Calculated properties

Crystal & Space group & System & Functional & Remark & Result \\
\hline
CoSi$_{2}$ & Fm$\bar{3}$m, No. 225 & Si_Co-V_Co pair & PBEsol + transition-state theory with r²SCAN vibrations & the same calculation in r2SCAN missed its lab check on diffusion in compounds; the vibrations may not be converged with the k-points & log10 D$_{d}$ (D$_{d}$ in cm²/s, diffusivity of the defect itself, T = 300 °C) -21.1 \\
Ru adatom on the (10$\bar{1}$1) surface of hcp Ru & - & without reconstruction, thermodynamically most stable termination & r²SCAN + transition-state theory with r²SCAN vibrations & this method missed its lab check; uses lower magnetic states in which it wasn't relaxed & log10 of the surface-defect hopping diffusivity in cm²/s at 300 °C, transverse to [010] -11.5; log10[δ$_{s}$ D$_{s}$ (cm³/s)] across [010] at T = 100 °C -33.6; log10[δ$_{s}$ D$_{s}$ (cm³/s)] across [010] at T = 300 °C -25.3; log10[δ$_{s}$ D$_{s}$ (cm³/s)] across [010] at T = 400 °C -23.0 \\
Al3V & I4/mmm & interstitial V, D022 structure & RPBE + transition-state theory with r²SCAN vibrations & the same calculation in r2SCAN missed its lab check on diffusion in compounds; a lower path may exist & log₁₀(D$_{d}$ / cm² s⁻¹) of the defect itself at 300 °C, perpendicular to the c axis -8.9 \\
CuAl$_{2}$ & I4/mcm, No. 140 & vacancy on the aluminum sublattice (VAl) & r²SCAN + transition-state theory with r²SCAN vibrations & this method missed its lab check on diffusion in compounds & lg D of the migrating defect in the [001] direction (c axis), D in cm² s⁻¹, 300 °C -7.4 \\
Pt$_{2}$Al$_{3}$ & P$\bar{3}$m1, No. 164 & interstitial platinum ($\mathrm{Pt_{i}}$) & r²SCAN + transition-state theory with r²SCAN vibrations & this method missed its lab check on diffusion in compounds; a lower path may exist & lg D of the migrating defect in the [001] direction (c axis), D in cm² s⁻¹, 300 °C -29.3 \\
Ta vacancy on CuAl$_{2}$-structured Ta$_{2}$Si(211) with Si termination & - & non-reconstructed surface & r²SCAN + transition-state theory with r²SCAN vibrations & this method missed its lab check on pure metals' adatoms; may include the magnetism of the slab's underside; uses lower magnetic states in which it wasn't relaxed; another, rearranged cut of this plane is lower; this ideal face wouldn't be stable in equilibrium & log₁₀(D$_{∥}$ / cm² s⁻¹) of the defect at 300 °C, parallel to [$\bar{1}$11] -17.0 \\
the Al adatom on Al/Hf-terminated CrB-type HfAl(001) & - & ideal cut & r²SCAN + transition-state theory with r²SCAN vibrations & this method missed its lab check on pure metals' adatoms; uses lower magnetic states in which it wasn't relaxed; this ideal face wouldn't be stable in equilibrium & log10 of the surface-defect hopping diffusivity in cm²/s at 300 °C, transverse to [100] -15.7 \\
Cu$_{3}$Al & Pmmn, No. 59 & Cu_Al-V_Al pair, a < b setting & RPBE + transition-state theory with r²SCAN vibrations & the same calculation in r2SCAN missed its lab check on diffusion in compounds; its lowest form is Cu vacancy plus 2 × Cu on Al's site & log10 of the defect diffusion coefficient along the b axis in cm²/s at 300 °C -10.0 \\
Mo adatom on Mo/Si-terminated A15 Mo3Si(211) & - & without reconstruction, thermodynamically most stable termination & PBEsol + transition-state theory with r²SCAN vibrations & the same calculation in r2SCAN missed its lab check on pure metals' adatoms; this ideal face wouldn't be stable in equilibrium & log₁₀(D$_{∥}$ / cm² s⁻¹) of the defect at 300 °C, parallel to [01$\bar{1}$] -18.3; decimal logarithm of the thickness-weighted surface mass diffusivity δD in cm³/s at 100 °C, [01$\bar{1}$] direction, in the stoichiometric crystal -46.4; decimal logarithm of the thickness-weighted surface mass diffusivity δD in cm³/s at 300 °C, [01$\bar{1}$] direction, in the stoichiometric crystal -33.6; decimal logarithm of the thickness-weighted surface mass diffusivity δD in cm³/s at 400 °C, [01$\bar{1}$] direction, in the stoichiometric crystal -30.0 \\
Al$_{3}$Y & P6$_{3}$/mmc, No. 194 & Al–Y vacancy pair & r²SCAN + transition-state theory with r²SCAN vibrations & this method missed its lab check on diffusion in compounds; a lower path may exist & log₁₀(D$_{d}$ / cm² s⁻¹) of the defect itself at 300 °C, perpendicular to the c axis -22.7 \\
CaSi & Cmcm & Ca on Si's site paired with one Si vacancy & RPBE + transition-state theory with r²SCAN vibrations & the same calculation in r2SCAN missed its lab check on diffusion in compounds; a lower path may exist; uses lower magnetic states in which it wasn't relaxed & base-10 logarithm of the a-axis defect diffusivity in cm²/s at 300 °C -21.7 \\
IrAl & Pm$\bar{3}$m, No. 221 & Ir_Al-V_Al pair & PBEsol + transition-state theory with r²SCAN vibrations & the same calculation in r2SCAN missed its lab check on diffusion in compounds; an unusually small prefactor, for which the harmonic approximation is untested & log10 D$_{d}$ (D$_{d}$ in cm²/s, diffusivity of the defect itself, T = 300 °C) -19.1 \\